Calculated properties

| formula | symmetry | case | method | remark | calculated band gap [eV] | experiment |
|---|---|---|---|---|---|---|
| (10-10) CsMo3Te3 surface | P6_3/m | 8.7 Å thick layer | revTPSS | - | 0.00 | - |
| (101) Zr4Ru surface | I4/m | 12.1 Å thick layer | r2SCAN+SOC | - | 0.00 | - |
| (11-20) BaGaSnH surface | P3m1 | 6.8 Å thick layer | HSE | doubtful: the cells may differ in a second way, such as a distortion that only some of them made, so their differences needn't come from the stated change | 0.25 | - |
| ZrNbMn4 | P-3m1 | (10-10) surface, 8.3 Å film | PBEsol+DMFT | - | 0.00 | - |
| (0001) Nb2W3Mo4 surface | P-3m1 | 16.6 Å thick layer | HISS+SOC | - | 0.00 | - |
| TaNb6Co6 | R-3m | - | GGA-PBEsol | - | 0.00 | - |
| ScAlGe | - | (100)-cut slab, ca. 8 Å thick, in the ordered crystal's own setting, outermost Al sites occupied by Tl | HSE | - | 0.00 | - |
| (100) Pt3Cu4 surface | C2/m | 15.6 Å thick layer | GGA-PBEsol | - | 0.00 | - |
| BaCaNi | P21/m | (010) surface, 10.4 Å film | GGA-PBEsol | - | 0.00 | - |
| IrRh3 | I4/mmm | (100) surface, 7.6 Å film | MS-B86bl | - | 0.00 | - |
| (100) ordered CdS0.2Se0.8 surface | I-4 | 4.8 Å thick layer | HISS | - | 2.87 | - |
| Li3YAs2 | - | (10-10)-cut slab, ca. 11 Å thick, in the ordered crystal's own setting, outermost Li sites occupied by Na | HSEsol | - | 0.56 | - |
| (10-10) Ti2TaZn6 surface | P6/mmm | 12.6 Å thick layer | PBEsol+DMFT | - | 0.00 | - |
| BaSiO3 | R-3m | - | HSE | - | 5.40 | - |
| (100) InGa2Al2P5 surface | I-4m2 | 7.8 Å thick layer | GGA-PBEsol | - | 1.05 | - |
| Zr3TaSe7Te | Cm | - | r2SCAN+rVV10 | - | 0.00 | - |
| (100) Ta6VFe surface | I4/mmm | 8.9 Å thick layer | r²SCAN | - | 0.00 | - |
| CrRh2 | - | (10-10)-cut slab, ca. 12 Å thick | GGA-PBEsol | - | 0.00 | - |
| (10-10) Y3ZnGa3Ge2 surface | P-62m | 6.1 Å thick layer | HISS | - | 0.00 | - |
| BaAu2 | I4_1/amd | - | vdW-DF | - | 0.00 | - |
| K2PdCd2Cl8 | C2/m | - | revPBE0 | - | 4.22 | - |
| Sr2Pb4O4BrCl3 | P1 | - | B1WC | - | 3.38 | - |
| CsKS | P4/nmm | (100) surface, 12.6 Å film | HSE | - | 2.42 | - |
| B19′ NiTi | - | - | rMS-RPBEl | - | 0.00 | band gap 0 eV (martensite, metallic, no gap) |